Calculated properties

Formula & Space group & System & Method & Remark & Surface energy [J/m2] \\
\hline
AsCa$_2$CdSb(100) & Cmc2$_1$, No. 36 & 8.8 Å film & WC & doubtful: it includes the strain energy of another functional's geometry & 0.89 \\